Calculated properties

Sb2O3 in Pccn, O vacancy, site 4c at 0.25 0.25 0.52
functional: HSE
E(0/2+) - E_VBM: 2.08 eV
E_CBM - E(0/2+): 1.11 eV

post-aragonite BaCO3, neutral Ba-site vacancy, Ba-rich
functional: r²SCAN
defect formation energy (no ionic relaxation): 10.46 eV
change in net magnetic moment: 1.9 μ_B

RhRuS4 in P2_1/c, neutral Ru-site vacancy, Ru-rich
functional: r²SCAN
defect formation energy (no ionic relaxation): 1.51 eV
change in net magnetic moment: 0.0 μ_B

IrIn3 in Pnma, neutral In-site vacancy, site 8d at 0.17 0.55 0.86, In-rich
functional: r²SCAN
ΔEf: 1.1 eV

CaNiIn4 in Cmcm, (010) surface, ending in 2 In over In
functional: r²SCAN
WF: 4.0 eV

Ta12NbO33 in C2
functional: r²SCAN
enthalpy of formation: -3.0 eV per atom

Ca2Mg2GeSi in P4mm, Ge vacancy, in the growth that favours it most
functional: r2SCAN with HSE06 band edges
remark: further charges may be stable
energy of defect formation with the Fermi level at the gap centre: 1.31 eV

Ba2BiInSe5 in Cmc21, Mg on In's site
functional: r2SCAN+rVV10 with HSE06 band edges
remark: further charges may be stable
E(-/+) - E_VBM: 0.24 eV
E_CBM - E(-/+): 1.54 eV

CaO2 in C2/c, self-localized hole
functional: r²SCAN
stabilisation energy of the self-trapped state: 1.00 eV
Et − Ev: 2.37 eV
strain energy of the distorted lattice: 1.37 eV
hopping activation energy Ea: 0.39 eV

Gd3CI3 in P2_1/m, (10-1) surface plane, terminated by 2 I over Gd
functional: r2SCAN+rVV10
local magnetic moment of the topmost Gd atoms: 7.02 μ_B

Fe3NiN in Pm-3m, (111) surface plane, terminated by half a layer of N over Fe3Ni
functional: r²SCAN
average surface stress (fxx + fyy)/2 (positive in tension): 2.2 N/m

ZB GaAs, complex of a Se-on-As substitution and an As-site vacancy
functional: r²SCAN
remark: Se_As–v_As can rearrange into a lower defect; v_As can rearrange into a lower defect
binding energy ((Se_As-V_As)^{2+} formed from Se_As^{+} + V_As^{+}, positive means attraction): -0.06 eV

CdZn4Te4S in Imm2, Li-on-Zn substitution, site 4d at 0 0.41 0.05, in the growth that favours it most
functional: r2SCAN+rVV10 with HSE06 band edges
energy of defect formation with the Fermi level at the gap centre: -0.03 eV

beta-Li3PO4, Mg-on-Li substitution, site 2a at 0 0.16 0
functional: r2SCAN with HSE06 band edges
E(0/+) - E_VBM: 6.99 eV
E_CBM - E(0/+): 1.02 eV
E(-/0) - E_VBM: 7.97 eV
E_CBM - E(-/0): 0.04 eV

ZnSn2O5 in Cmcm, Zn vacancy
functional: HSE
remark: further charges may be stable
E(0/2+) - E_VBM: 0.40 eV
E_CBM - E(0/2+): 2.34 eV
E(2-/0) - E_VBM: 1.67 eV
E_CBM - E(2-/0): 1.07 eV

Zr2Te3 in R-3, (0001) surface plane, terminated by half a layer of Zr over 3 Te
functional: r2SCAN+rVV10
WF: 3.5 eV